First-principles data

1. Co8Ru (I4/mmm): HSE volume per atom 11.7 Å³ per atom
2. Hf5ZrRh4 (P4/mmm): PET-OMat-S (machine-learned potential) (remark: without LO-TO splitting) maximum zone-center phonon frequency (no LO-TO splitting) 179 cm^-1
3. Y2Co6Al3B (P-6m2), -3% uniaxial strain along [0001]: MVS DOS near EF (about ±0.4 eV) 0.864 states/eV per atom, maximum spin magnetic moment on a single atom 0.773 μ_B
4. C14H18Ag2Cl4N2 (No. 12): HSE06+D3 volume per atom 11.5 Å³ per atom
5. Sc2Al3InN6 (P1), on the lattice of Ga2Al3InN6: GGA-PBEsol 50th-percentile optical transition energy 6.330 eV
6. spinel MgCo2O4: r²SCAN polycrystalline Poisson's ratio ν (Hill average) 0.331, polycrystalline P-wave velocity 7.968 km s⁻¹, polycrystalline transverse sound velocity 4.001 km s⁻¹, Debye characteristic temperature from elastic data 632.1 K
7. copper zinc oxide Cu6ZnO8 (No. 225), -1.5% [111] uniaxial strain: GGA-PBEsol DOS near EF (about ±0.4 eV) 0.472 states/eV per atom, E(ε) − E(0) 0.774 meV per atom, σ (uniaxial, tension positive) -1.292 GPa
8. C10F8 (P21/c), +2.4% uniaxial strain along [010]: HSE06+D3(BJ) calculated E_gap 4.10 eV
9. Co3PtCu2 intermetallic (No. 38): HSE total magnetic moment per atom 1.07 μ_B/atom
10. C2H8MgN2O4Se2 (No. 14), under 8 GPa pressure: r²SCAN+rVV10 (remark: doubtful) orientationally averaged effective hole mass (harmonic average) 6.482 mₑ
11. CoAl2 intermetallic (No. 225): PET-OMat-S (machine-learned potential) compression modulus 117 GPa
12. Al2InGaSe2S2 (Cm), Cm order with 67% unlike pairs: mTASK calculated E_gap 3.18 eV